DFT results

Fe2Rh in Cmmm / r2SCAN / D(E_F): 0.22 per eV per atom
Hf2Pt9Bi in P4/mmm / r2SCAN / D(E_F): 0.29 per eV per atom
GaMo5Nb6 in #71 / r2SCAN / D(E_F): 0.56 per eV per atom
Fe4Mn8Y in #8 / r2SCAN / D(E_F): 0.72 per eV per atom
Ga3Ir4TiY2 in #115 / r2SCAN / D(E_F): 0.49 per eV per atom
Ni3ScSr2As4 in #115 / r2SCAN / D(E_F): 0.40 per eV per atom
Hf5BN4 in #87 / r2SCAN / D(E_F): 0.23 per eV per atom
Sc2InGe2 in P4/mbm / r2SCAN / D(E_F): 0.53 per eV per atom
Al3GaMg in #11 / r2SCAN / D(E_F): 0.35 per eV per atom
Y2Rh3CuGa4 in P-4m2 / r2SCAN / D(E_F): 0.60 per eV per atom
Zn8La3 in #71 / r2SCAN / D(E_F): 0.76 per eV per atom
IrRu in #187 / r2SCAN / D(E_F): 0.88 per eV per atom